Computed values

Compound & Space group & Case & Theory & Remark & Heat of solution without zero-point correction [eV] & Solution energy E_sol including zero-point energy [eV] \\
\hline
cubic RuSi & Pm-3m, cubic & hydrogen trapped by the ruthenium vacancy, H coordinated by 1 Ru and 4 Si, vacancy formation energy included, H referenced to H2 gas and removed Ru to elemental Ru & DFT (r2SCAN) & not checked against measurements & 2.89 & 2.95 \\